First-principles data

trinickel phosphide(001) slab [No. 63], 13.1 Å film by DFT-LDA -> density of states N(E) averaged over approximately E_F ± 0.2 eV 0.607 states/eV per atom
TiCoNiCu [No. 47] by BEEF-vdW -> density of states N(E) averaged over approximately E_F ± 0.4 eV 0.459 states/eV per atom